First-principles data

1. amorphous InGaZnO4 of low density (4.75 g/cm³), O atom (bonded to 1 In and 2 Ga at 1.82 to 2.09 Å) (the higher in coupling of 2 such), defect-free, quenched sample 3: DFT-r2SCAN (remark: such values missed their lab check; a learned potential made the glass) ¹⁷O QCC (C_Q) 5.26 MHz, EFG asymmetry parameter η 0.71
2. a-In–Ga–Zn–O with cation ratio In:Ga:Zn = 2:1:1, O atom (bonded to 4 In; 3.02 Å from the defect) at interstitial H (charge -1; as H on metal; nearest metals In at 1.8 Å, Ga at 2.4 Å, In at 2.6 Å, In at 3.2 Å and Zn at 3.4 Å): HSE06 on r2SCAN geometries (remark: such values missed their lab check; a learned potential made the glass; usually not the lowest form at this charge; includes a lasting rearrangement of the glass) ¹⁷O QCC (C_Q) -1.21 MHz
3. amorphous In-Ga-Zn oxide (In:Ga:Zn = 2:1:3), O atom (bonded to 2 In and 2 Zn at 1.94 to 2.32 Å) (the lower in coupling of 2 such), defect-free, quenched sample 2: LAK on r2SCAN geometries (remark: such values missed their lab check; a learned potential made the glass) ¹⁷O QCC (C_Q) -1.77 MHz
4. amorphous In-Ga-Zn oxide (In:Ga:Zn = 1:2:1), O atom (bonded to 1 In and 3 Ga; 2.83 Å from the defect) at an O vacancy holding one H (charge +1; as H on metal; the missing O was bonded to 1 In and 2 Ga; nearest metals Ga at 1.8 Å, In at 1.9 Å, Ga at 2.2 Å, Ga at 3.6 Å and Ga at 3.7 Å): LAK on r2SCAN geometries (remark: such values missed their lab check; a learned potential made the glass; includes a lasting rearrangement of the glass; the sign means little, as η is near 1) ¹⁷O QCC (C_Q) 4.05 MHz
5. a-In–Ga–Zn–O with cation ratio In:Ga:Zn = 1:1:2, O atom (bonded to 1 In, 1 Ga and 2 Zn; 3.59 Å from the defect) at an O vacancy holding one H (charge -1; as H on metal; the missing O was bonded to 1 In and 2 Zn; nearest metals Zn at 1.9 Å, Zn at 2.3 Å, Zn at 2.9 Å, In at 2.9 Å and Zn at 3.3 Å): HSE06 on r2SCAN geometries (remark: such values missed their lab check; a learned potential made the glass; it may ionize in a larger cell; metals trap two of the electrons, and in HSE06 such forms are almost never as stable as charge +1; includes a lasting rearrangement of the glass) ¹⁷O QCC (C_Q) -3.07 MHz
6. amorphous form of In2O3, O atom (bonded to 4 In; 2.90 Å from the defect) at an O vacancy (charge +2; the missing O was bonded to 4 In; nearest metals In at 1.9 Å, In at 2.3 Å, In at 2.6 Å, In at 2.8 Å and In at 3.0 Å): LAK on r2SCAN geometries (remark: such values missed their lab check; a learned potential made the glass) ¹⁷O QCC (C_Q) -0.97 MHz
7. a-In–Ga–Zn–O with cation ratio In:Ga:Zn = 5:1:6, O atom (bonded to 3 In and 1 Zn; 3.59 Å from the defect) at interstitial H (charge -1; as a hydroxyl; nearest metals Zn at 2.5 Å, In at 2.6 Å, In at 2.6 Å, Ga at 2.7 Å and Zn at 2.9 Å): DFT-r2SCAN (remark: such values missed their lab check; a learned potential made the glass; it may ionize in a larger cell; metals trap two of the electrons, and in HSE06 such forms are almost never as stable as charge +1; the sign means little, as η is near 1) ¹⁷O QCC (C_Q) 2.48 MHz, EFG asymmetry parameter η 0.92
8. amorphous InGaO_x (In/Ga = 1/1), O atom (bonded to 2 In and 2 Ga; to 1 In and 2 Ga without the defect; 3.30 Å from the defect) at an O vacancy (charge 0; the missing O was bonded to 2 In and 1 Ga; nearest metals In at 1.8 Å, In at 2.3 Å, Ga at 3.0 Å, Ga at 3.1 Å and Ga at 3.3 Å): LAK on r2SCAN geometries (remark: such values missed their lab check; a learned potential made the glass; the sign means little, as η is near 1) ¹⁷O QCC (C_Q) 1.23 MHz
9. amorphous Ga-Zn oxide (Ga:Zn = 1:1), O atom (bonded to 1 Ga and 2 Zn; 3.14 Å from the defect) at an O vacancy holding one H (charge -1; as H on metal; the missing O was bonded to 2 Ga and 2 Zn; nearest metals Ga at 1.3 Å, Zn at 1.8 Å, Zn at 2.1 Å, Zn at 3.2 Å and Zn at 3.4 Å): LAK on r2SCAN geometries (remark: such values missed their lab check; a learned potential made the glass; metals trap two of the electrons, and in HSE06 such forms are almost never as stable as charge +1) ¹⁷O QCC (C_Q) 4.52 MHz
10. amorphous InZnO_x (In/Zn = 1/5), O atom (neighbours Zn at 1.98 Å (which has 4 O), Zn at 2.02 Å (4 O), In at 2.18 Å (6 O), In at 2.23 Å (6 O); 3.78 Å from the defect) at an O vacancy holding one H (charge +1; as H on metal; the missing O was bonded to 4 Zn; nearest metals Zn at 1.9 Å, Zn at 2.0 Å, Zn at 2.0 Å, Zn at 2.8 Å and Zn at 3.1 Å): LAK on r2SCAN geometries (remark: such values missed their lab check; a learned potential made the glass) ¹⁷O QCC (C_Q) -2.90 MHz, EFG asymmetry parameter η 0.29
11. a-In–Ga–Zn–O with cation ratio In:Ga:Zn = 5:1:3, O atom (bonded to 2 In and 1 Zn; 3.38 Å from the defect) at interstitial H (charge -1; as a hydroxyl; nearest metals In at 2.5 Å, In at 2.6 Å, In at 2.6 Å, In at 2.7 Å and Zn at 3.4 Å): DFT-r2SCAN (remark: such values missed their lab check; a learned potential made the glass; it may ionize in a larger cell; metals trap two of the electrons, and in HSE06 such forms are almost never as stable as charge +1; includes a lasting rearrangement of the glass) ¹⁷O QCC (C_Q) 6.02 MHz, EFG asymmetry parameter η 0.44
12. amorphous In-Ga-Zn oxide (In:Ga:Zn = 3:1:2), O atom (bonded to 1 In and 3 Zn; 3.01 Å from the defect) at an O vacancy holding one H (charge +1; as H on metal; the missing O was bonded to 3 In; nearest metals In at 2.0 Å, In at 2.3 Å, In at 2.5 Å, Zn at 3.6 Å and In at 3.7 Å): DFT-r2SCAN (remark: such values missed their lab check; a learned potential made the glass; the sign means little, as η is near 1) ¹⁷O QCC (C_Q) -1.79 MHz, EFG asymmetry parameter η 0.91
13. a-In–Ga–Zn–O with cation ratio In:Ga:Zn = 1:1:4, O atom (bonded to 1 Ga and 3 Zn; 3.83 Å from the defect) at interstitial H (charge +1; as a hydroxyl; nearest metals Ga at 2.5 Å, Zn at 2.5 Å, Zn at 2.5 Å, Zn at 2.6 Å and Zn at 2.9 Å): DFT-r2SCAN (remark: such values missed their lab check; a learned potential made the glass) ¹⁷O QCC (C_Q) 2.36 MHz, EFG asymmetry parameter η 0.13
14. amorphous GaZnO_x (Ga/Zn = 1/5), O atom (bonded to 1 Ga and 2 Zn; 4.00 Å from the defect) at interstitial H (charge +1; as a hydroxyl; nearest metals Zn at 2.4 Å, Zn at 2.6 Å, Zn at 2.6 Å, Zn at 3.0 Å and Ga at 3.0 Å): LAK on r2SCAN geometries (remark: such values missed their lab check; a learned potential made the glass) ¹⁷O QCC (C_Q) 3.45 MHz
15. amorphous InZnO_x (In/Zn = 1/2), O atom (bonded to 2 In and 2 Zn at 2.02 to 2.14 Å), non-defective cell, melt-quench realization 1: HSE06 on r2SCAN geometries (remark: such values missed their lab check; a learned potential made the glass) ¹⁷O QCC (C_Q) -2.04 MHz
16. amorphous form of Ga2O3, O atom (of a hydroxyl; neighbours Ga at 1.90 Å (which has 4 O), Ga at 1.91 Å (5 O); H at 1.014 Å; 1.01 Å from the defect) at an O vacancy holding two H (charge +2; as one H on metal and a hydroxyl; the missing O was bonded to 4 Ga; nearest metals Ga at 1.8 Å, Ga at 2.1 Å, Ga at 2.2 Å, Ga at 2.4 Å and Ga at 3.3 Å): DFT-r2SCAN (remark: such values missed their lab check; a learned potential made the glass) ¹⁷O QCC (C_Q) 5.42 MHz, EFG asymmetry parameter η 0.39
17. amorphous Ga-Zn oxide (Ga:Zn = 5:1), O atom (bonded to 3 Ga; 2.11 Å from the defect) at interstitial H (charge +1; as a hydroxyl; nearest metals Ga at 2.4 Å, Zn at 2.4 Å, Ga at 2.6 Å, Ga at 3.1 Å and Ga at 3.2 Å): DFT-r2SCAN (remark: such values missed their lab check; a learned potential made the glass) ¹⁷O QCC (C_Q) 5.27 MHz, EFG asymmetry parameter η 0.41
18. amorphous In-Ga-Zn oxide (In:Ga:Zn = 1:3:2), O atom (bonded to 1 In and 2 Ga at 1.79 to 2.04 Å), defect-free, quenched sample 5: r2SCAN with semicore states (remark: such values missed their lab check; a learned potential made the glass) ¹⁷O QCC (C_Q) 4.42 MHz
19. a-In–Ga–Zn–O with cation ratio In:Ga:Zn = 1:4:1, O atom (bonded to 3 Ga; 2.66 Å from the defect) at interstitial H (charge -1; as H on metal; nearest metals Ga at 1.6 Å, Ga at 2.2 Å, Ga at 3.2 Å, Ga at 3.3 Å and In at 3.4 Å): LAK on r2SCAN geometries (remark: such values missed their lab check; a learned potential made the glass; usually not the lowest form at this charge; includes a lasting rearrangement of the glass) ¹⁷O QCC (C_Q) -4.26 MHz